Simulation summary

crystal	case	theory	remark	result
an isolated pair of neutral Fe and W atoms	lowest electronic state found, positive if the W end is positive	scalar-relativistic r²SCAN	-	dipole moment at a separation of 0.7 Å 0.59 D; dipole moment at a separation of 0.8 Å 0.50 D; dipole moment at a separation of 0.9 Å 0.64 D; dipole moment at a separation of 1 Å 0.74 D; dipole moment at a separation of 1.1 Å 0.22 D; dipole moment at a separation of 1.2 Å 0.14 D
the first transition state in the aqueous cleavage of the Ti-N bond of Ti(OH)3-NHTi(OH)3 (a cluster model of the oxidised surface of a nitride of Ti) by HO2⁻ (keeping its O-O bond)	3 further explicit waters, etchant at 1 mol/L, a path on which the metal first binds the new group; at this point: Ti-O forms	ωB97M-V/SMD//B3LYP-D4	-	WBI(Ti–N_leaving) 0.53; IAO-derived charge of the titanium center 1.40 e; partial charge on the leaving nitrogen from intrinsic atomic orbital analysis -0.96 e; forming-bond Ti–O Wiberg index 0.04
gaseous Co(NH2)2	name: diamidocobalt	r²SCAN-D4//ωB97X-D3(BJ)	not checked against measurements; not a one-electron transition, so may not be a spectrum's first strong band	electron affinity (vertical) 0.92 eV
Al(dmap)Cl2 adsorbed on Al-terminated θ-CuAl2(001)	dmap: 1-dimethylamino-2-propoxide	rev-vdW-DF2	-	ZPE change on adsorption 0.01 eV; total net Bader charge summed over the adsorbate atoms -0.94 e; change in work function due to adsorption of one adsorbate per 1.83 nm² -0.66 eV; upper end of the adsorbate's harmonic vibrational spectrum 3065 cm⁻¹
gaseous OCH2CF3⁺	singlet, rearranged, cation of: 2,2,2-trifluoroethoxyl radical	ωB97X-D3(BJ)	-	net Hirshfeld charge on the O atom 0.00 e; least positive fluorine partial atomic charge (Hirshfeld) 0.00 e; most positive F net atomic charge by Hirshfeld partitioning 0.01 e
InAs (F-43m) with Te on 6.25% of the As sites (1.1×10²¹ cm⁻³)	periodic array of neutral dopants, at the undoped r2SCAN+rVV10 lattice, no spin-orbit coupling	TASK on r²SCAN geometries	not checked against measurements	band velocity at E_F normalised to the undoped value after correction for band folding by the dopant array 1; unfolded spectral weight at the Fermi level 98 %; Te character of the band at the Fermi surface 3.1 %; projected weight of the undoped band on the atom to be replaced, at the Fermi surface 3.1 %
gaseous SnCl4(NH3)	name: amminetetrachlorotin	ωB97X-D3(BJ)	-	net Hirshfeld charge on the Sn atom 0.52 e; Hirshfeld charge on each Cl atom -0.21 e; net charge on the ammine ligand from Hirshfeld population analysis 0.27 e
amorphous phase of In-Ga-Zn-O with 1:1:4 cation stoichiometry	Zn atom (bonded to 4 O; 3.81 Å from the defect) at an O vacancy holding two H (charge 0; as two H on metals; the missing O was bonded to 1 Ga and 2 Zn; nearest metals Zn at 1.8 Å, Zn at 1.9 Å, Ga at 2.4 Å, Zn at 3.3 Å and Ga at 3.3 Å)	DFT (r2SCAN)	such values missed their lab check; a learned potential made the glass	C_Q (e²qQ/h) of ⁶⁷Zn 14.7 MHz; EFG asymmetry parameter η 0.46